Within PET-MAD-S 1.6 (machine-learned potential), Si₄Sn₃Ge in Pm is found to have a Hill shear modulus of 33.05 GPa, a VRH Young's modulus of 84.08 GPa, a highest Gamma-point phonon wavenumber of the calculated cell of 467.2 cm^-1, a mixing enthalpy with respect to R3̄m SiSn and R3̄m SiGe of 26.62 meV per atom, a Poisson's ratio (Hill) of 0.272 and a calculated Vickers hardness (empirical relation) of 4.991 GPa.
Within MEAM (force field), Mn₃Fe in Pm3̄m is found to have a Hill shear modulus of 43.81 GPa, a VRH Young's modulus of 119.4 GPa, an enthalpy of mixing ΔH_mix with respect to pure Fm3̄m iron and Fm3̄m manganese of -15.19 meV per atom, a Poisson's ratio (Hill) of 0.363, a polycrystalline longitudinal sound velocity of 5.225 km s⁻¹ and a v_t (polycrystal) of 2.424 km s⁻¹.
In7As6Sb in R3m was studied in PET-OMat-S (machine-learned potential), where its Hill shear modulus equals 23.91 GPa, its VRH Young's modulus equals 61.24 GPa, its C11 equals 82.61 GPa, its C12 equals 30.60 GPa, its C13 equals 25.78 GPa and its C33 equals 89.05 GPa.
Within MACE-MPA-0 (machine-learned potential), MgCd3Pb2O8 in R-3m is found to have a Hill shear modulus of 38.23 GPa, a VRH Young's modulus of 103.2 GPa, a highest Gamma-point phonon wavenumber of the calculated cell of 544.3 cm^-1, a mixing enthalpy with respect to Fd3̄m Cd₂PbO₄ and Fd3̄m Mg₂PbO₄ of 20.37 meV per atom, a Poisson's ratio (Hill) of 0.349 and a polycrystalline longitudinal sound velocity of 4.722 km s⁻¹.
Within PET-OMat-S (machine-learned potential), In₂Te₅ in I4/m is found to have a Hill shear modulus of 14.29 GPa, a VRH Young's modulus of 32.53 GPa, a C11 of 30.03 GPa, a C12 of -4.12 GPa, a C13 of 11.68 GPa and a C33 of 54.70 GPa.
face-centered cubic Au was studied in SevenNet-l3i5 (machine-learned potential), where its Hill shear modulus equals 9.84 GPa, its VRH Young's modulus equals 28.85 GPa, its C11 equals 154.2 GPa, its C12 equals 131.4 GPa, its C44 equals 8.95 GPa and its Poisson's ratio (Hill) equals 0.465. Measurements on it find a shear modulus of 27.6 GPa (polycrystal, wire, torsional vibration), a Young's modulus of 74.5 GPa (electrodeposit), a C11 of 186 GPa (fcc), a C12 of 157 GPa (fcc, single crystal, 298 K), a C44 of 42 GPa (fcc, 298 K) and a Poisson's ratio of 0.42 (hard drawn).
Within MACE-MPA-0 (machine-learned potential), Al₈As₃PSb₄ in R3m is found to have a Hill shear modulus of 28.24 GPa, a VRH Young's modulus of 73.64 GPa, a C11 of 104.4 GPa, a C12 of 41.35 GPa, a C13 of 38.79 GPa and a C33 of 116.4 GPa.
LaY₂ScO₆ in R3 was studied in SevenNet-l3i5+D3(BJ) (machine-learned potential), where its Hill shear modulus equals 58.81 GPa, its VRH Young's modulus equals 153.7 GPa, its C11 equals 258.6 GPa, its C12 equals 129.9 GPa, its C13 equals 84.67 GPa and its C33 equals 146.4 GPa.
Within PET-OMAD-S (machine-learned potential), HfWN₂ in P6̄m2 is found to have a Hill shear modulus of 187.4 GPa, a VRH Young's modulus of 463.1 GPa, a C11 of 559.4 GPa, a C12 of 134.0 GPa, a C13 of 165.0 GPa and a C33 of 580.1 GPa.
Mg₃ZnGe₄O₁₂ in C2 was studied in MACE-MPA-0 (machine-learned potential), where its Hill shear modulus equals 61.14 GPa, its VRH Young's modulus equals 155.9 GPa, its highest Gamma-point phonon wavenumber of the calculated cell equals 795.6 cm^-1, its mixing enthalpy with respect to C2/c MgGeO₃ and C2/c ZnGeO₃ equals 2.041 meV per atom, its Poisson's ratio (Hill) equals 0.275 and its polycrystalline longitudinal sound velocity equals 6.603 km s⁻¹.
Within MACE-MPA-0 (machine-learned potential), RuFeCoSi in F-43m is found to have a Hill shear modulus of 99.42 GPa, a VRH Young's modulus of 262.3 GPa, a C11 of 335.6 GPa, a C12 of 194.3 GPa, a C44 of 125.0 GPa and a Poisson's ratio (Hill) of 0.319.
Within LDA, In₂GaAl₂Sb₅ in Cm is found to have a Hill shear modulus of 28.41 GPa, a VRH Young's modulus of 72.11 GPa, a Poisson's ratio (Hill) of 0.269 and a calculated Vickers hardness (empirical relation) of 4.290 GPa.
Within PET-OMAD-S (machine-learned potential), Zr₃CN₂ in Immm is found to have a Hill shear modulus of 144.9 GPa, a VRH Young's modulus of 359.8 GPa, a highest Gamma-point phonon wavenumber of the calculated cell of 587.9 cm^-1, a mixing enthalpy with respect to Fm3̄m ZrN and Fm3̄m ZrC of -50.52 meV per atom, a Poisson's ratio (Hill) of 0.241 and a polycrystalline longitudinal sound velocity of 7.697 km s⁻¹.
Within PET-MAD-S 1.6 (machine-learned potential), SrCaCd4Sb4 in P-3m1 is found to have a Hill shear modulus of 20.98 GPa, a VRH Young's modulus of 53.81 GPa, a C11 of 78.19 GPa, a C12 of 27.73 GPa, a C13 of 23.46 GPa and a C33 of 67.01 GPa.
Ga₄AlAs₅ in Imm2 was studied in PET-OMAD-S (machine-learned potential), where its Hill shear modulus equals 36.92 GPa, its VRH Young's modulus equals 92.96 GPa, its Poisson's ratio (Hill) equals 0.259, its calculated Vickers hardness (empirical relation) equals 5.575 GPa, its polycrystalline longitudinal sound velocity equals 4.782 km s⁻¹ and its v_t (polycrystal) equals 2.727 km s⁻¹.
In₃Ga₂AlN₆ in Cm was studied in PET-OMat-S (machine-learned potential), where its Hill shear modulus equals 74.80 GPa and its VRH Young's modulus equals 190.9 GPa.
ZrSnGeSiO₈ in Imm2 was studied in MACE-MPA-0 (machine-learned potential), where its Hill shear modulus equals 89.72 GPa, its VRH Young's modulus equals 232.1 GPa and its highest Gamma-point phonon wavenumber of the calculated cell equals 817.2 cm^-1.
Within PET-OMat-S+D3(BJ) (machine-learned potential), SnSiS₂Se₂ in Pm is found to have a Hill shear modulus of 19.41 GPa, a VRH Young's modulus of 49.47 GPa and a Poisson's ratio (Hill) of 0.274.
Within rev-vdW-DF2, InGaTe₂ in P6̄m2 is found to have a Hill shear modulus of 13.45 GPa, a VRH Young's modulus of 33.66 GPa, a C11 of 56.85 GPa, a C12 of 16.58 GPa, a C13 of 8.93 GPa and a C33 of 31.30 GPa.
MgZn₄Te₅ in R3m was studied in PET-OMAD-S (machine-learned potential), where its Hill shear modulus equals 19.63 GPa, its VRH Young's modulus equals 51.46 GPa, its C11 equals 76.15 GPa, its C12 equals 31.84 GPa, its C13 equals 27.13 GPa and its C33 equals 83.12 GPa.
BiSbSeTe2 in C2/m was studied in PET-OMat-S+D3(BJ) (machine-learned potential), where its Hill shear modulus equals 17.80 GPa and its VRH Young's modulus equals 45.67 GPa.
Within PET-OMat-S+D3(BJ) (machine-learned potential), luzonite AlGa₃As₄ in P4̄3m is found to have a Hill shear modulus of 39.72 GPa, a VRH Young's modulus of 99.73 GPa, a mixing enthalpy with respect to F4̄3m AlAs and F4̄3m GaAs of 0.542 meV per atom, a Poisson's ratio (Hill) of 0.255, a calculated Vickers hardness (empirical relation) of 5.998 GPa and a polycrystalline longitudinal sound velocity of 4.990 km s⁻¹.
Within SevenNet-l3i5 (machine-learned potential), TaW₂CN₂ in Cm is found to have a Hill shear modulus of 142.5 GPa and a VRH Young's modulus of 377.9 GPa.
Within PET-OMAD-S (machine-learned potential), Au₃CuSn₄ in P2/m is found to have a Hill shear modulus of 24.50 GPa, a VRH Young's modulus of 67.07 GPa and a Poisson's ratio (Hill) of 0.369.